When gaseous TaCl3 is calculated with PBE0-D3(BJ) (remark: a ground state's spin is unsure), the dipole moment is 0.36 D, the HOMO energy is -5.91 eV, the calculated HOMO-LUMO gap is 3.30 eV, the zero-point energy is 8.3 kJ/mol and the standard entropy at 298 K is 343 J/(mol K).